DFT results

r2SCAN with spin–orbit coupling run on FeRh5Ga2 (I4/mmm) finished: μ_orb of Fe (spins ∥ c) = 0.056 μB, orbital magnetic moment of iron with spins along the a axis = 0.060 μB
r2SCAN with spin–orbit coupling run on BaCdGe (P63/mmc) (remark: The undoped crystal's own electrons and holes change the coefficient by 10 μV/K or more up to 10²⁰ per cm³ at 300 K, up to 10²⁰ at 600 K and up to 10²⁰ at 900 K, and the second set's often at heavier doping and lower temperature too. Those values, of which some even have their sign reversed, hang on the overlap, and on giving electrons and holes the same relaxation time. r2SCAN can close a real gap. HSE06 gives these bands no gap) finished: intrinsic thermopower at 900 K = -1 μV K⁻¹
r2SCAN run on ZrRhPtAu intermetallic (Pmmm), gold-197 Mössbauer spectra finished: Au Mössbauer ΔEQ = -0.85 mm/s, principal EFG component Vzz at the Au site = -7.84 ×10²¹ V/m², Au quadrupolar asymmetry parameter ηQ = 0.34
r2SCAN run on LaRhIrAl5 intermetallic (Imm2) finished: principal EFG component Vzz at the Ir site = 1.74 ×10²¹ V/m², Ir quadrupolar asymmetry parameter ηQ = 0.31, abs(CQ) for Ir = 34.3 MHz, highest zero-field quadrupole resonance frequency of the Ir nuclei = 17.4 MHz